DFT results

Within rVV10, Sc2SSe2 (R-3m) is found to have a formation energy of -1.77 eV/atom.

KNaCd2Bi2 (P4mm) was studied in GGA-PBEsol, where its formation energy equals -0.27 eV/atom.

Cd₃Hg₂Se₅ (No. 160) was studied in LDA, where its formation energy equals -0.39 eV/atom.

Within HSE, Si₃Sn (No. 8) is found to have a formation energy of 0.11 eV/atom.

Within r²SCAN+rVV10, O₆SbScZn₂ (No. 146) is found to have a formation energy of -2.24 eV/atom.

Within r²SCAN, In3Ga2As2Bi3 (R3m) is found to have a formation energy of -0.15 eV/atom.

Within MACE-MPA-0 (machine-learned potential), Cs2KMoCl6 (Fm-3m) is found to have a formation energy of -1.70 eV/atom.

Within GGA-PBEsol, Ag₂CsKS₄Zr (No. 3) is found to have a formation energy of -1.06 eV/atom.